DFT results

HSE06-D3(BJ)//r2SCAN+rVV10 gives the reaction Al* + NH3(g) → Al(NH3)* at a top Al atom (originally bonded to 5 F) on amorphous AlF3 (1.39 nm² cell) (remark: not checked against measurements; a state may be metastable; one site of one small amorphous model) a reaction energy for uptake of the ligand of -1.35 eV.

RPBE on rescaled r2SCAN geometries predicts that (111) cleavage with Be replacing Ir atoms at the fracture plane in Ir (Fm-3m) (3.91 Be atoms/nm² (1 per 4 primitive surface cells), charge-neutral supercell, cleaved between atomic layers 2.22 Å apart) (remark: not checked against measurements) has an energy per unit cross-sectional area to cleave into two relaxed surfaces of 4.29 J/m^2.

DFT-r2SCAN predicts that the InSb (111) surface (F-43m) (stepped slab, thickness 18.9 Å, in-plane cell 9.27 Å × 9.27 Å, cell angle 60°) (remark: may depend on the slab's thickness) has a work function (the lower of its 2 distinct values) of 4.22 eV and a work function (the higher of its 2 distinct values) of 4.55 eV.

DFT-r2SCAN gives the aluminum–carbon complex (Al_{Ge}–C_{Ge}) in diamond-cubic Ge (Fd-3m) (at the measured lattice, charge -1, C3v symmetry, local vibrational mode: the 4th highest of 4) a squared amplitude of the normalized mass-weighted eigenvector on a Ge atom 2.09 Å from the defect C, 2nd largest of 3 such values of 0.03, a 3rd largest fractional contribution to the mode kinetic energy among the 3 Ge neighbors 2.09 Å away from the C of the defect of 0.03 and a vibration angle of the defect's Al atom from a ⟨111⟩ direction of 0 °.

r2SCAN+rVV10//rev-vdW-DF2 predicts that AlH(CH₃) on PF₃-covered, Al-terminated RuAl(100) (PF₃ coverage 1.9 nm⁻²) (A = 1.07 nm²) (remark: the same calculation in rev-vdW-DF2 missed its lab check on clean surfaces) has a reaction energy for formation from Al(s) and CH₄(g) of -0.18 eV and a weakening of adsorption relative to the clean surface (positive if weaker) of -0.40 eV.

r2SCAN+rVV10 gives the reaction O-Mn(iPr-amd)* + NH3 → O-Mn(NH2)* + HiPr-amd (co-reactant's ligand exchange; following O-H* + Mn(iPr-amd)2 → O-Mn(iPr-amd)* + HiPr-amd; the grafted Mn is bonded to one O and one OH of the surface; iPr-amd = N,N'-diisopropylacetamidinato) on α-cristobalite SiO₂(101) surface with a single-silanol density of 4.9 nm⁻² (surface supercell of 1.63 nm²) (remark: not checked against measurements; other bonds change too) a reaction energy ΔE, separated reactants → separated products of -0.05 eV.

r2SCAN+rVV10 predicts that a short-circuited TiN(111)/HfO₂(001)/TiN(111) capacitor with a polar Pca2_1 film and Ti-terminated electrodes (8 cation planes thick, rock-salt TiN strained to fit the film, abrupt single-domain model, polarization counted from cubic fluorite, with 1 O added for each outermost cation at its top interface, polarized toward the top interface) (remark: not checked against measurements) has an Ez in the film (+z along the out-of-plane polarization) of -1.7 MV/cm.

RPBE//rev-vdW-DF2 predicts that Al(CH₃)F₂* → AlF₂* + CH₃* on Al-terminated NiAl(100) (remark: this method puts whole depositions too far uphill) has a ΔrE for separately adsorbed species of 0.09 eV.

r2SCAN ΔSCF predicts that an In atom (with a share of the trapped electrons; neighbours O at 2.15, 2.16, 2.19, 2.39 and 2.43 Å; nearest metal In at 2.84 Å; 3.07 Å from the defect) at interstitial H (charge -1; as a hydroxyl; nearest metals Zn at 2.7 Å, In at 2.7 Å, In at 3.1 Å, Zn at 3.2 Å and Ga at 3.3 Å) in In-Ga-Zn oxide (amorphous, 1:4:1 metal atomic ratio) (remark: not checked against measurements; a learned potential made the glass; metals trap two of the electrons, and in HSE06 such forms are almost never as stable as charge +1; without the cell's charged background, about 0.2 eV higher per unit of positive charge) has an In 3d XPS binding energy shift vs. the mean over In atoms in the defect-free film of -0.18 eV.

rev-vdW-DF2 gives splitting of chemisorbed CH₃CC into adsorbed CH₂CC and a hydrogen adatom on Al-terminated Ni₂Al₃(10-11) (remark: not checked against measurements) a ΔrE for separately adsorbed species of -0.05 eV.

r2SCAN+rVV10 gives a surface O atom (bonded to 2 Ta, and to Mo of the adsorbate; 2.9 Å below the adsorbate-free surface's top heavy atom) beside intact adsorbed MoO2Cl2 on OH-terminated amorphous Ta₂O₅ (4.7 OH nm⁻²) (coverage = 0.79/nm2) (remark: one small patch, and a learned potential made the glass; the surface is metastable, as it has a lower form) a minimum bond distance r_min(O–Ta) of 1.93 Å, a largest bond length d(O–Ta) of 2.05 Å and a substrate–adsorbate bond distance d(O–Mo) of 2.39 Å.

rev-vdW-DF2 on r2SCAN+rVV10 geometries gives one Zr atom on free-standing monolayer 1T-TiS2 with one S vacancy in the upper face (remark: the same calculation in r2SCAN+rVV10 missed its lab check; the atom pulls one of the sheet's from its place; a lower state that displaces an atom of the sheet isn't counted) a binding strength at the deepest site, measured from the isolated atom (positive if bound) of 6.62 eV and an energy at the most stable site relative to an adatom on the pristine sheet of 0.28 eV.

r2SCAN ΔSCF on r2SCAN+rVV10 geometries predicts that a C atom (bonded to H and 2 C; one of 5 alike) of intact adsorbed SiPh(OMe)3 on OH-terminated amorphous Al₂O₃ (7.2 OH nm⁻²) (coverage = 0.45/nm2) (remark: not checked against measurements; one small patch, and a learned potential made the glass; the surface is metastable, as it has a lower form) has a core-level C 1s binding-energy shift (relative to C bonded to H and 2 C in gaseous SiPh(OMe)3, a mean over 5 such atoms) of 0.07 eV, an initial-state part of the C 1s shift (relative to C bonded to H and 2 C in gaseous SiPh(OMe)3, a mean over 5 such atoms) of 0.68 eV and a final-state (screening) part of the C 1s shift (relative to C bonded to H and 2 C in gaseous SiPh(OMe)3, a mean over 5 such atoms) of -0.61 eV.

PBEsol + Kubo-Greenwood gives randomly placed V atoms on Ni sites in NiSi (Pnma) (3.1 per 100 lattice sites, or 6% of the Ni sites, begun with parallel moments, atoms at rest, averaged over directions) a ρ0↑ (↑ = spin parallel to the starting moments) of 190 μΩ cm and a ρ0↓ (↓ = spin antiparallel to the starting moments) of 190 μΩ cm.

r2SCAN+rVV10//rev-vdW-DF2 gives the reaction HCO* → CO* + H* on Si-terminated Mo5Si3(110) (remark: not checked against measurements) a ΔrE for separately adsorbed species of -0.65 eV.

rev-vdW-DF2 gives SiHF2 adsorbed on Si/Ti-terminated Ti5Si3(0001) (remark: the program warned about an electronic state) a net atoms-in-molecules (AIM) charge of the adsorbate of -0.82 e, a work function shift on adsorption at 1 adsorbate per 1.44 nm² of 0.27 eV and a maximum harmonic vibrational wavenumber of the adsorbate of 1665 cm⁻¹.